DFT results

r²SCAN on HSE06 geometries gives an oxygen–titanium divacancy in tetragonal SrTiO₃ (No. 140) (charge -1, spin 1/2, on the O site with 4 Sr and 2 Ti at a mean 2.49 Å, about C1 symmetry, nucleus: O with 2 Ti at 1.89 to 2.05 Å and 2 Sr at 2.73 Å, 5.04 Å from the atom with the most spin) (remark: this charge is never the stable one; some of the distortion may be the host's own) a nuclear quadrupole coupling constant of ¹⁷O of -0.95 MHz and an atomic spin population (Voronoi partitioning) of 0.026 electrons.
rev-vdW-DF2 gives the surface step [Al(C₂H₅)₂(acac)]_ads → [Al(C₂H₅)₂]_ads + [acac]_ads on the Al/Co-terminated (110) facet of CoAl (acac: acetylacetonate) (remark: this method puts whole depositions too far uphill; the program warned about an electronic state) an energy of reaction with all species adsorbed separately of 0.33 eV.
RPBE//r²SCAN+rVV10 predicts that an inhibitor layer of phenol (bound by phenol → C6H5O* + ½ H2) on bare Ru(0001) (1.57 nm² cell) (remark: r2SCAN+rVV10 missed its lab check on layers' densities and losses) has a reaction energy per molecule for raising the grafting density from 0 to 0.6 nm⁻² of -0.82 eV, a reaction energy per molecule for raising the grafting density from 0.6 to 1.3 nm⁻² of -0.71 eV, a reaction energy per molecule for raising the grafting density from 1.3 to 1.9 nm⁻² of -0.55 eV, a reaction energy per molecule for raising the grafting density from 1.9 to 2.5 nm⁻² of 0.72 eV and a reaction energy per molecule for raising the grafting density from 2.5 to 3.2 nm⁻² of 0.83 eV.
rev-vdW-DF2//r²SCAN+rVV10 gives the reaction [C2H3O2]* + Mo(cht)(CO)3 → [C2H3O2]Mo(cht)(CO)2* + CO (Mo(cht)(CO)3 = tricarbonyl(cycloheptatriene)molybdenum) at a full inhibitor layer of acetic acid (bound by AcOH + NH2* → C2H3O2* + NH3; 4.3 per nm²), less one molecule per cell, on amorphous Si₃N₄ with 4.3 NH₂ and 4.3 NH per 100 Å² of surface (1.16 nm² of surface per supercell) (remark: not checked against measurements; its edge-sharing tetrahedra may be unusually reactive; one patch of a glass that a learned potential made; the slab has a lower form) a ΔE, separated reactants → adsorbed products of 0.37 eV.
harmonic transition-state theory on rev-vdW-DF2 gives PH₃(a) → PH₂(a) + H(a) on the Rh(211) facet (remark: this method missed its lab check on barriers; the saddle is mainly another motion than the bond's breaking) a log10 k_fwd (s⁻¹) at 200 °C of 11.3, a log10 k_fwd (s⁻¹) at 300 °C of 11.5, a log10 k_fwd (s⁻¹) at 400 °C of 11.6, a log10 k_b (s⁻¹ per site, unit coverages) at 300 °C of 3.2 and a log10 of the reactive sticking coefficient at 300 °C of 0.0.
r2SCAN meta-GGA predicts that interstitially incorporated Cu in amorphous Y₂Si₂O₇ (net charge +2, Fermi energy at midgap, cell average over ground-state sites) (remark: not checked against measurements; a learned potential made the glass; the glass settled further in some cells) has a solution energy relative to bulk Cu of 2.18 eV and a solution energy referenced to the isolated Cu atom of -1.72 eV.
r²SCAN+rVV10 predicts that HfO₂, polar orthorhombic Pca21 structure, O sublattice 3.12% vacant with no charge compensation (Hf₃₂O₆₂ cell, single-domain (001) film at +2% equibiaxial strain, index 1 for the long axis and 3 for the direction of polarization with respect to fluorite) (remark: not checked against measurements) has an elastic constant C44 of 93 GPa, an elastic constant C55 of 83 GPa and an elastic constant C66 of 120 GPa.
ωB97M-V without VV10//ωB97X-D3(BJ) predicts that gaseous GeH2MeCl (name: chloro(methyl)germane) has a dipole moment μ of 2.51 D.
HSE06 on r²SCAN geometries gives an In atom (bonded to 5 O; to 6 O without the defect; 2.41 Å from the defect) at an O vacancy (charge +2; the missing O was bonded to 3 In; nearest metals In at 2.1 Å, In at 2.4 Å, In at 2.5 Å, Ga at 3.1 Å and Zn at 3.5 Å) in amorphous In-Ga-Zn-O (In:Ga:Zn = 5:1:3) (remark: such values missed their lab check, which had only other elements; a learned potential made the glass) a C_Q(¹¹⁵In) of 236 MHz.
HISS predicts that boron incorporated on the aluminum sublattice in AlN (total magnetic moment 1 μB for q = +1 and 0 μB for q = 0) (remark: such values missed their lab check) has an effective harmonic phonon energy of the q = +1 potential energy curve in the +1/0 configuration coordinate diagram of 51 meV, a Franck–Condon relaxation energy in charge state 0 after a vertical transition from charge state +1 of 1.49 eV, a mean number of phonons emitted (Huang–Rhys factor) on relaxing in charge state 0 from the charge +1 geometry of 21, an effective harmonic phonon energy of the q = 0 potential energy curve in the +1/0 configuration coordinate diagram of 68 meV and an emission linewidth at 0 K for electron capture by the +1 charge state of 0.48 eV.
transition-state theory on r²SCAN+rVV10 gives one Ne atom on free-standing graphene with a six-atom hole (one ring) whose 6 rim atoms each carry one H (remark: not checked against measurements; rough, by a factor of ten or more; no tunnelling) a log10 k (through-sheet barrier-crossing rate k in s⁻¹ per opening, from gas at 1 bar, 25 °C) of -6.2, a log10 of the pre-exponential factor in s⁻¹ for permeation per pore from the gas at 1 bar and 25 °C of 5.9, a log10 k (through-sheet barrier-crossing rate k in s⁻¹ per opening, from gas at 1 bar, 400 °C) of 0.8 and a log10 of the pre-exponential factor in s⁻¹ for permeation per pore from the gas at 1 bar and 400 °C of 6.2.
r2SCAN meta-GGA predicts that Si migration by the vacancy mechanism in ZrN (Fm-3m) (on N's site, paired with a vacancy of N) (remark: not checked against measurements) has a solute–vacancy binding energy (positive = attractive) of 0.18 eV.
rev-vdW-DF2//r²SCAN+rVV10 predicts that the reaction O-H* + RuO4 → O-RuO3(OH)* at a full inhibitor layer of pivalic acid (bound by tBuCOOH + OH* → C5H9O2* + H2O; 2.8 per nm²), less one molecule per cell, on amorphous SiO2 with 4.1 OH per nm² (1.45 nm² cell) (remark: not checked against measurements; one patch of a glass that a learned potential made; the slab has a lower form) has a TS energy relative to separated reactants of 0.93 eV, an energy barrier with respect to the adsorbed state of 1.38 eV, a change in transition-state energy due to the inhibitor (inhibited − uninhibited, most favorable site on each) of 0.22 eV and a ΔE, separated reactants → adsorbed products of 0.72 eV.
r²SCAN with half a core hole gives an O atom (neighbours Ga at 1.86 Å (which has 4 O), In at 2.11 Å (5 O), In at 2.17 Å (5 O)) in amorphous In-Ga oxide (In:Ga = 1:1) (defect-free, quenched sample 2, 1 eV broadening, energy scale calibrated to ZnO's measured peak) (remark: not checked against measurements; a learned potential made the glass) an O K-edge XANES peak height (absolute cross section, peak 1 of 3) of 0.93 Mb, a σ_abs at O K-edge peak 2 of 3 of 1.02 Mb and an absolute height of the 3rd of 3 oxygen K-edge absorption peaks of 0.44 Mb.
DFT-LDA predicts that antipolar orthorhombic (Pbca) Hf₀.₅Zr₀.₅O₂ doped with 6.25 cat.% Sc, charge-compensated by oxygen vacancies on 1.56% of the O sites (epitaxially strained to the (111) plane of the polar phase at -1% biaxial strain, in its own lowest-energy orientation, single Hf₁₅Zr₁₅Sc₂O₆₃ SQS) (remark: not checked against measurements) has a minimum pseudocubic lattice parameter of 4.952 Å, an intermediate axis length of the pseudocubic unit cell of 5.017 Å and a pseudocubic long-axis length of 5.163 Å.
r²SCAN+rVV10 gives wurtzite GaN with In on 8.33% of the cation sites ((0001) film at 0% biaxial strain, one quasi-random Ga44In4N48 cell) (remark: not checked against measurements) a c-axis longitudinal acoustic velocity with piezoelectric stiffening of 7.89 km/s.